Simulation summary

Compound & Symmetry & System & Functional & Remark & Result \\
\hline
Fe$_{2}$Mo & P6$_{3}$/mmc, no. 194 & +1% biaxial strain in the (10-10) plane & GGA-PBEsol & doubtful & net spin moment 0.4 μB per atom \\
hydrogen chloride & I4mm, no. 107 & at 3 GPa & r2SCAN+D3(BJ) & - & harmonic mean of the directional hole effective masses 1.068 m_0 \\
Mn$_{2}$PdAu & Fm-3m, no. 225 & - & rVV10 & not the ground state & incompressibility 123 GPa \\
WMo3S4Se4 & Pm & -2% biaxial strain in the (001) plane & HSE06@PBE & - & calculated lowest direct band-gap energy E$_{dir}$ 1.487 eV \\
rock-salt LiCl & Fm-3m & at 6 GPa & r2SCAN meta-GGA & - & m$_{e}$* 0.42 m_0 \\
In$_{2}$AlP$_{2}$As & P3m1, no. 156 & - & GGA-PBEsol & - & m$_{e}$* 0.05 m_0 \\
Mg$_{2}$Cd$_{3}$Zn$_{3}$O$_{8}$ & P3m1, no. 156 & -1.2% biaxial strain in the (11-20) plane & SevenNet-0 (machine-learned potential) & - & ΔE vs. the undeformed cell 1.747 meV atom⁻¹; mean biaxial stress (tension positive) -1.629 GPa \\
ZrSn$_{3}$Se$_{8}$ & P-3m1, no. 164 & +1.5% biaxial strain in the (0001) plane, other dimensions held & DFT-LDA & - & ΔE vs. the undeformed cell 4.921 meV atom⁻¹; mean biaxial stress (tension positive) 2.071 GPa \\
Ca2Cu & Pnma & +3.6% uniaxial strain along [100], other dimensions held & GGA-PBEsol & - & average distance from each atom to its closest neighbor 2.801 angstrom; minimum first-shell coordination distance d$_{min}$ of Ca 2.950 angstrom; largest Ca–ligand distance in the first coordination shell 3.472 angstrom \\
zinc-blende SiGe & F-43m & - & r2SCAN meta-GGA & - & Voigt–Reuss–Hill shear modulus 63.73 GPa; isotropic Young's modulus in the Voigt–Reuss–Hill (VRH) scheme 153.3 GPa; ΔE relative to Pmma 7.49 meV atom⁻¹; Poisson's ratio ν$_{H}$ in the Hill approximation 0.203; Vickers hardness (empirical model) 9.623 GPa \\
ZnC$_{2}$Se$_{2}$ & Pc, no. 7 & at 2 GPa & DFT-LDA & - & atomic volume 14 Å³ per atom \\
MoSnS4 & Cmmm & - & GGA-PBEsol & - & ΔH$_{f}$ -0.3 eV atom⁻¹ \\